DFT results

## Co₂In₂SnSb (R3m, rhombohedral)
r2SCAN+rVV10 results
calculated band gap: 0.00 eV

## CaAuSb (P6₃mc, hexagonal), under biaxial strain of +2.4% in the (101̄0) plane, other dimensions fixed
r2SCAN-L results
calculated band gap: 0.00 eV

## Rb2Au2SeS5 (C2), on the lattice of K2Au2SeS5
LDA results
calculated band gap: 1.56 eV

## AlBiSe (Pnma, orthorhombic), constrained to the AlBiTe lattice
HSE results
calculated band gap: 1.59 eV

## Mg2Sc2O5 (P63/mmc), -3% uniaxial strain along [1-100]
MN15-L results
calculated band gap: 3.70 eV

## CrRhPtPd (P4mm, tetragonal), +1.5% isotropic strain within the (100) plane
GGA-PBEsol results
calculated band gap: 0.00 eV

## C2H6N10S2 (P-1)
DD-r2SCANH results
calculated band gap: 4.66 eV

## GaB₃N₂Sb₂ (Pm, monoclinic)
HSE results
calculated band gap: 0.00 eV